Task: estimate the r2SCAN result for the Vac_O–N_O complex in rutile SnO₂ in P4₂/mnm (charge +1, Cs but nearly C2v symmetry, local vibrational mode: the only one) (remark: its lab check passed, but had no case like this).
Answer: harmonic ¹⁴N → ¹⁵N isotope shift for the defect N atom -24.8 cm^-1

Q: What does r2SCAN give for C on As's site next to Si on Ga's site in zinc-blende GaAs in F-43m (charge 0, C3v symmetry, local vibrational mode: the 3rd highest of 4, 2-fold degenerate)?
A: The Δω_harm (²⁸Si→³⁰Si at defect Si) is -9.1 cm^-1 and the ¹²C→¹³C isotope shift of the harmonic frequency for the defect's C atom is -0.4 cm^-1.

Q: What does r2SCAN give for the Oᵢ–Si_Hf complex in ordered Hf₀.₅Zr₀.₅O₂ in Pc (polar orthorhombic phase, Hf and Zr in alternate (001) planes, charge +2, at a 4-fold site of O, C1 symmetry, local vibrational mode: the 5th highest of 5, mainly a stretch of O-Si) (remark: its lab check passed, but had no case like this; may lie within the host's longitudinal optical band)?
A: The Δω_harm (²⁸Si→³⁰Si at defect Si) is -3.4 cm^-1.

Q: What does r2SCAN give for Si on La's site next to Y on La's site in hexagonal La2O3 in P-3m1 (charge +1, C1 but nearly Cs symmetry, local vibrational mode: the 4th highest of 4) (remark: its lab check passed, but had no case like this)?
A: The Δω_harm (²⁸Si→³⁰Si at defect Si) is -7.0 cm^-1.

Task: estimate the r2SCAN result for Ge on Al's site next to interstitial N in wurtzite AlN in P63mc (charge -2, Cs symmetry, local vibrational mode: the highest of 2, mostly of atoms other than the defect's N).
Answer: harmonic ¹⁴N → ¹⁵N isotope shift for the defect N atom -2.6 cm^-1 and harmonic isotopic shift on substituting ¹⁵N for ¹⁴N at a site 2.38 Å from the defect's N -24.6 cm^-1